Computed values

Cs2KGaF6 (Fm-3m) / r²SCAN / EFG V_zz (Cs) 0.00 ×10²¹ V/m² / EFG V_zz (K) 0.00 ×10²¹ V/m² / EFG V_zz (Ga) 0.00 ×10²¹ V/m² / EFG V_zz (F) 8.15 ×10²¹ V/m² / EFG asymmetry parameter η at the F site 0.00